According to HSE06 on r2SCAN geometries, an In atom (bonded to 5 O at 2.04 to 2.40 Å) in amorphous InGaZnO4 (cooled at 3 K/ps) (defect-free, quenched sample 4) (remark: such values missed their lab check, which had only other elements; a learned potential made the glass) has a C_Q(¹¹⁵In) of -206 MHz.